Calculated properties

- InGaTe₂, atomically thin sheet: PET-OMat-S+D3(BJ) (machine-learned potential) (remark: doubtful: the cell and its end members may not have kept one structure) mixing energy relative to isostructural GaTe and InTe sheets 6.611 meV per atom